First-principles data

BaHg in Pm-3m | r2SCAN | electrons per atom (filled shells, Ba 5p): 6.0 | band centre from the Fermi level (filled shells, Ba 5p): -14.30 eV | electrons per atom (filled shells, Hg 5d): 10 | band centre from the Fermi level (filled shells, Hg 5d): -7.47 eV
AuPbSm in P6_3/mmc | r2SCAN | electrons per atom (filled shells, Pb 6p): 3.1 | band centre from the Fermi level (filled shells, Pb 6p): -2.64 eV
Cl2I5Rb3Sn2 in I4/mmm | r²SCAN+rVV10 | electrons per atom (filled shells, Rb 4p): 6.0 | band centre from the valence band top (filled shells, Rb 4p): -12.01 eV | electrons per atom (filled shells, Sn 5s): 1.9 | band centre from the valence band top (filled shells, Sn 5s): -6.23 eV | electrons per atom (filled shells, Sn 5p): 1.7 | electrons per atom (filled shells, I 5p): 5.4
RbSb5V3 in P6/mmm | r²SCAN+rVV10 | electrons per atom (filled shells, Rb 4p): 6.0 | band centre from the Fermi level (filled shells, Rb 4p): -12.59 eV | electrons per atom (filled shells, V 3d): 4.0 | band centre from the Fermi level (filled shells, V 3d): -1.96 eV | electrons per atom (filled shells, Sb 5s): 1.7 | band centre from the Fermi level (filled shells, Sb 5s): -9.64 eV
C2HK5N4 in P4/ncc | r²SCAN+rVV10 | electrons per atom (filled shells, H 1s): 1.6 | band centre from the valence band top (filled shells, H 1s): -0.62 eV
AuFe4Ti in F-43m | r2SCAN | electrons per atom (filled shells, Ti 3d): 2.9 | band centre from the Fermi level (filled shells, Ti 3d): -1.94 eV | electrons per atom (filled shells, Fe 3d): 6.8 | band centre from the Fermi level (filled shells, Fe 3d): -2.67 eV | electrons per atom (filled shells, Au 5d): 9.6 | band centre from the Fermi level (filled shells, Au 5d): -5.36 eV
C8H5Br3FNO in P-1 | r²SCAN+rVV10 | electrons per atom (filled shells, C 2p): 2.5 | band centre from the valence band top (filled shells, C 2p): -4.96 eV | electrons per atom (filled shells, H 1s): 0.6 | band centre from the valence band top (filled shells, H 1s): -5.98 eV | electrons per atom (filled shells, O 2p): 4.6 | band centre from the valence band top (filled shells, O 2p): -3.48 eV
AuSnPSe3 in P-1 | r²SCAN+rVV10 | electrons per atom (filled shells, Au 5d): 9.6 | band centre from the valence band top (filled shells, Au 5d): -3.94 eV | electrons per atom (filled shells, Sn 5s): 1.8 | band centre from the valence band top (filled shells, Sn 5s): -6.06 eV | electrons per atom (filled shells, Sn 5p): 1.9 | electrons per atom (filled shells, P 3p): 3.1
AsS2SiY4 in P2/m | r2SCAN | electrons per atom (filled shells, Y 4d): 2.0 | electrons per atom (filled shells, Si 3p): 3.2 | band centre from the Fermi level (filled shells, Si 3p): -1.84 eV | electrons per atom (filled shells, As 4s): 1.5 | band centre from the Fermi level (filled shells, As 4s): -11.21 eV | electrons per atom (filled shells, As 4p): 3.9
C10H10N2S6 in P-1 | r²SCAN+rVV10 | electrons per atom (filled shells, C 2p): 2.7 | band centre from the valence band top (filled shells, C 2p): -5.53 eV | electrons per atom (filled shells, H 1s): 0.7 | band centre from the valence band top (filled shells, H 1s): -5.41 eV | electrons per atom (filled shells, N 2p): 3.2 | band centre from the valence band top (filled shells, N 2p): -6.86 eV
Ge3LaPd2 in I4/mmm | r2SCAN | electrons per atom (filled shells, Ge 4s): 1.4 | band centre from the Fermi level (filled shells, Ge 4s): -8.73 eV | electrons per atom (filled shells, Ge 4p): 2.7 | band centre from the Fermi level (filled shells, Ge 4p): -3.17 eV
LaP2Ru2 in I4/mmm | r2SCAN | electrons per atom (filled shells, La 5d): 2.1 | band centre from the Fermi level (filled shells, La 5d): -2.96 eV | electrons per atom (filled shells, La 4f): 0.2 | band centre from the Fermi level (filled shells, La 4f): -1.91 eV | electrons per atom (filled shells, Ru 4d): 7.4 | band centre from the Fermi level (filled shells, Ru 4d): -3.17 eV
NSc2Si2Y2 in I4/mmm | r2SCAN | electrons per atom (filled shells, Y 4d): 1.9 | band centre from the Fermi level (filled shells, Y 4d): -2.47 eV | electrons per atom (filled shells, Sc 3d): 1.7 | band centre from the Fermi level (filled shells, Sc 3d): -3.02 eV | electrons per atom (filled shells, Si 3p): 3.4 | band centre from the Fermi level (filled shells, Si 3p): -2.34 eV
HfInSc14 in P4/mmm | r2SCAN | electrons per atom (filled shells, In 5p): 3.0 | band centre from the Fermi level (filled shells, In 5p): -1.94 eV
C18H14N2O5 in Cmc2_1 | r²SCAN+rVV10 | electrons per atom (filled shells, N 2p): 3.4 | band centre from the valence band top (filled shells, N 2p): -3.46 eV
Zr4CoSn in P4/mcc | r2SCAN | electrons per atom (filled shells, Zr 4d): 3.1 | band centre from the Fermi level (filled shells, Zr 4d): -1.44 eV | electrons per atom (filled shells, Co 3d): 7.9 | band centre from the Fermi level (filled shells, Co 3d): -2.03 eV | electrons per atom (filled shells, Sn 5s): 1.3 | band centre from the Fermi level (filled shells, Sn 5s): -7.89 eV